DFT results

crystal, space group, functional, zero-frequency electronic refractive index, high-frequency relative permittivity, RI at 589 nm, birefringence Δn at long wavelengths, birefringence at a wavelength of 589 nm, photon energy at which the direct absorption coefficient reaches 1 μm⁻¹ [eV]
monoclinic NpErSr2N4, "P2/m, monoclinic", r2SCAN shifted to the HSE06 gap, 2.61, 6.81, 2.75, 0.332, 0.191, 1.65